DFT results

r²SCAN run on Pd8Sb [I4/mmm], 121Sb Mössbauer spectrum finished: δ_IS (Sb, rel. to InSb) = 1.58 mm/s, electric quadrupole interaction parameter eQV_zz for antimony = -1.03 mm/s, principal EFG component V_zz at the Sb site = 2.36 ×10²¹ V/m², asymmetry parameter η of the Sb EFG tensor = 0.00
r²SCAN run on Ba1 O7 P2 Zn1 [P-1, no. 2] finished: C11 = 169 GPa, C12 = 37.2 GPa, C13 = 45.7 GPa, C22 = 70.4 GPa, C23 = 29.4 GPa, C33 = 142 GPa
HSE run on Ba3 Mn2 S7 [I4/mmm, no. 139] finished: calculated VBM–CBM gap = 0.00 eV
r²SCAN run on CaMgAgZn2 [Imm2] finished: Ca-3d N(E_F) per eV per Ca atom = 0.75, Ag-4d N(E_F) per eV per Ag atom = 0.034, Zn-3d N(E_F) per eV per Zn atom = 0.006
r²SCAN run on Al2 Pt2 Sr1 [I4/mmm, no. 139] finished: nearest-neighbour bond length d(Pt–Al) = 2.52 Å, nearest-neighbour bond length d(Sr–Pt) = 3.28 Å
r2SCAN+rVV10 run on La4 P5 Sr1 [Immm, no. 71] finished: C44 = 24.5 GPa, C55 = 55.1 GPa, C66 = 24.3 GPa
r²SCAN run on Li2SiAs2 [Ibam] finished: electron effective mass along a = 0.33 m0, conduction-band effective mass along b = 0.43 m0, electron effective mass along c = 0.46 m0
r²SCAN run on Ga2 Nb1 Rh3 [P4/mmm, no. 123] finished: ε_2^inter(3 eV) = 17, ε_2^inter(5 eV) = 9.7